Simulation summary

TlYTe4 (space group I4/mcm) was studied in r²SCAN, where its enthalpy of formation equals -0.82 eV atom⁻¹.

Within HSE06, La₃Sc₅O₁₂ (space group #230) is found to have an enthalpy of formation of -3.62 eV atom⁻¹.

Within r2SCAN+U+rVV10, W₂HCl₅ (space group #8) is found to have an enthalpy of formation of -0.82 eV atom⁻¹.

Within r²SCAN, Li5CaLaTe2 (space group P4/nmm) is found to have an enthalpy of formation of -0.76 eV atom⁻¹.

Within HSE06, TiSi39C40 (space group Pm) is found to have an enthalpy of formation of -0.26 eV atom⁻¹.

KNiF₅ (space group #14) was studied in r²SCAN, where its enthalpy of formation equals -2.20 eV atom⁻¹.

Ag₃CdGa₂ (space group #189) was studied in r²SCAN, where its enthalpy of formation equals 0.01 eV atom⁻¹.

Within r²SCAN, AlTiSbO₆ (space group #102) is found to have an enthalpy of formation of -2.64 eV atom⁻¹.

SmNiB₄ (space group #55) was studied in r²SCAN, where its enthalpy of formation equals -0.51 eV atom⁻¹.

sodium perrhenate (NaReO₄) (space group #2) was studied in r2SCANh, where its enthalpy of formation equals -1.93 eV atom⁻¹. In the lab, NaReO4 (I41/a) shows a formation enthalpy of -249.4 kcal/mol (298 K).

SnSi10N14 (space group P21/m) was studied in r²SCAN, where its enthalpy of formation equals -1.15 eV atom⁻¹.

Within r²SCAN, NiSi₃P₄ (space group #26) is found to have an enthalpy of formation of -0.29 eV atom⁻¹.